First-principles data

r2SCAN meta-GGA predicts that ScAgSnS₄ (Imma, no. 74) has an electron effective mass of 0.20 m0. DFT (PBEsol) predicts that a (110)-oriented surface of ScZrZn₂ (Fm-3m, no. 225) (7.0 Å thick layer) has a work function φ of 4.05 eV. r2SCAN meta-GGA gives a (100)-oriented surface of Pt₄Cu₃ (I4/mmm, no. 139) (5.4 Å thick layer) a ⟨d_NN⟩ of 2.556 Å, a slab thickness d between the centres of the outermost atoms of 7.049 Å and a separation of the closest pair of atoms of 2.456 Å. HSE06 hybrid DFT gives KLa2MnO5 (Immm) a ΔE_f of -2.70 eV atom⁻¹. DFT-LDA predicts that Al on the Zn site (site 2 of 3) in CaMg₂Zn₉ (C2/m, no. 12) (1 out of 27) (remark: doubtful: it includes the strain energy of another functional's geometry) has a substitution energy of 0.21 eV. DFT (PBEsol) gives a (001)-oriented film of Ti₂MoGe₂Si₄ (ca. 13 Å thick, in the ordered crystal's own setting, outermost Si sites occupied by Sn) a magnetization M of 0.09 μB/atom. HSE06 hybrid DFT predicts that a (11-20)-oriented surface of GeSi₅C₂ (P3m1, no. 156) (5.0 Å thick layer) has a computed band gap of 0.00 eV. HSE06 hybrid DFT predicts that a neutral As vacancy (site 3 of 3) in In3GaP2As2 (P-4m2) (32-atom cell, from the pure elements) (remark: doubtful: it includes the strain energy of another functional's geometry) has a ΔE_f of 2.78 eV. HSE06 hybrid DFT predicts that SrCaO2 (I41/amd) has a unit cell dimension a of 5.009 Å, a cell length c of 9.943 Å, a density ρ of 4.252 g/cc, a ⟨d_NN⟩ of 2.419 Å and an average distance from O to its 6 nearest neighbors of 2.500 Å. r2SCAN+rVV10 gives Ta substituting for Ti (next to 6 Al and 8 Ti) in Ti3Al2 (R-3m) (1 in 21) a D(E) averaged from about 0.4 eV below to about 0.4 eV above E_F of 0.632 states/eV per atom, a spin polarisation in the vicinity of the Fermi level of -10.36 %, a total spin moment per cell of 9.753 μ_B and a maximum spin magnetic moment on a single atom of 0.808 μ_B. DFT-LDA predicts that a (110)-oriented surface of MgHf₂In₃ (P4/mmm, no. 123) (4.4 Å thick layer) has a D(E) averaged from about 0.2 eV below to about 0.2 eV above E_F of 1.080 states/eV per atom. r2SCAN meta-GGA predicts that a (010)-oriented surface of Ag₇Cu₃ (Amm2, no. 38) (4.0 Å thick layer) has a ⟨d_NN⟩ of 2.614 Å, a slab thickness d between the centres of the outermost atoms of 2.821 Å and a separation of the closest pair of atoms of 2.380 Å.